Simulation summary

Compound  System  Functional  Remark  log10(net TOF / s⁻¹) at 150 °C, without competing reactions  log10(net TOF / s⁻¹) at 250 °C, without competing reactions  log10(net TOF / s⁻¹) at 350 °C, without competing reactions  log10(net TOF / s⁻¹) at 450 °C, without competing reactions
amorphous SiO2 with 4.1 OH per nm²  reaction C2H3O2* + NH3 → AcOH + NH2* at a full inhibitor layer of acetic acid (bound by AcOH + OH* → C2H3O2* + H2O; 3.4 per nm²), 1.45 nm² cell, gas at 10 Pa  transition-state theory on r2SCAN+rVV10  this method missed its lab check on layers' densities and losses; a higher saddle may lie on the way; one patch of a glass that a learned potential made; the loss may only thin the layer; the slab has a lower form  -3.1  -2.5  -2.1  -1.8